compound  space group  case  method  remark  result
Al4Co2CuRu  I4/mmm, #139  neutral Ru vacancy defect, 32-atom cell, chemical potentials of the pure elements  vdW-DF2  -  defect formation energy 1.20 eV
Mg13Ag2  P-1  In substituting for Ag, 1 in 6  DFT-LDA  -  D(E) averaged from about 0.4 eV below to about 0.4 eV above EF 0.363 states/eV per atom
1T-titanium diselenide  -  Sn on the Se site, sublattice concentration 1/18  MS-PBEl  -  D(E) averaged from about 0.4 eV below to about 0.4 eV above EF 0.471 states/eV per atom
AlAgMg6  I4/mmm, #139  -  EAM (force field)  doubtful: it relaxed to a cell whose proportions differ from the given one's by over 8%  stiffness matrix element C44 24.70 GPa; Poisson's ratio (Voigt–Reuss–Hill average) 0.341; longitudinal sound velocity vl (polycrystalline) 4.817 km/s; transverse sound velocity vt of the polycrystalline aggregate 2.367 km/s; ΘD (elastic) 285.8 K